| crystal | case | method | remark | result |
|---|---|---|---|---|
| Mo(110) with adsorbed CH₂CHCHCH₂ | - | rev-vdW-DF2 | - | zero-point energy change on adsorption -0.1 eV; net Bader charge on the adsorbate -1.16 e; work function change on adsorption (one adsorbate per 1.12 nm²) -0.56 eV; highest harmonic wavenumber of the adsorbate 3065 cm-1 |
| Ru(0001) with adsorbed CH₃CH(CH₃)CH₃ | - | rev-vdW-DF2 | - | zero-point energy change on adsorption -0.04 eV; net Bader charge on the adsorbate 0.00 e; work function change on adsorption (one adsorbate per 1.02 nm²) -0.54 eV; highest harmonic wavenumber of the adsorbate 2988 cm-1 |
| surface-bound Al(2,4-pentanedionate)Cl₂ on CoAl (110), Al/Co-terminated | acac: acetylacetonate | rev-vdW-DF2 | - | zero-point energy change on adsorption -0.04 eV; net Bader charge on the adsorbate -1.34 e; work function change on adsorption (one adsorbate per 1.6 nm²) -0.13 eV; highest harmonic wavenumber of the adsorbate 3039 cm-1 |
| RhH(PF3)4 adsorbed on Rh(111) | - | rev-vdW-DF2 | an adsorbed state has a lower form, perhaps behind a barrier | zero-point energy change on adsorption -0.01 eV; net Bader charge on the adsorbate -0.61 e; work function change on adsorption (one adsorbate per 1.57 nm²) 0.34 eV; highest harmonic wavenumber of the adsorbate 1230 cm-1 |
| Ir(111) with adsorbed CH₃ | - | rev-vdW-DF2 | - | zero-point energy change on adsorption 0.15 eV; net Bader charge on the adsorbate -0.10 e; work function change on adsorption (one adsorbate per 1.03 nm²) -0.20 eV; highest harmonic wavenumber of the adsorbate 3028 cm-1 |
| WF5 adsorbed on W(110) | - | rev-vdW-DF2 | - | zero-point energy change on adsorption 0.03 eV; net Bader charge on the adsorbate -1.34 e; work function change on adsorption (one adsorbate per 1.14 nm²) 0.82 eV; highest harmonic wavenumber of the adsorbate 591 cm-1 |
| MoOBr₂ on Si-terminated h-MoSi₂(101̄1) | - | rev-vdW-DF2 | - | zero-point energy change on adsorption 0.04 eV; net Bader charge on the adsorbate -1.38 e; work function change on adsorption (one adsorbate per 1.07 nm²) 0.29 eV; highest harmonic wavenumber of the adsorbate 612 cm-1 |
| AlHCl₂ adsorbed on the Al/Ir-terminated IrAl(110) surface | - | rev-vdW-DF2 | a bond is so stretched that an adsorbate may be little more than its pieces | zero-point energy change on adsorption 0.03 eV; net Bader charge on the adsorbate 0.35 e; work function change on adsorption (one adsorbate per 1.02 nm²) 0.43 eV; highest harmonic wavenumber of the adsorbate 1966 cm-1 |
| adsorbed Al(Me-amd)Cl₂ on NiAl(110) with Al/Ni termination | Me-amd: N,N'-dimethylacetamidinate | rev-vdW-DF2 | - | zero-point energy change on adsorption 0.03 eV; net Bader charge on the adsorbate -0.31 e; work function change on adsorption (one adsorbate per 0.94 nm²) -0.84 eV; highest harmonic wavenumber of the adsorbate 3070 cm-1 |
| SiHBr3 adsorbed on Si-terminated C49-TiSi2(021) (axes a < c < b) | - | rev-vdW-DF2 | - | zero-point energy change on adsorption 0.02 eV; net Bader charge on the adsorbate -0.04 e; work function change on adsorption (one adsorbate per 1.36 nm²) -0.23 eV; highest harmonic wavenumber of the adsorbate 2210 cm-1 |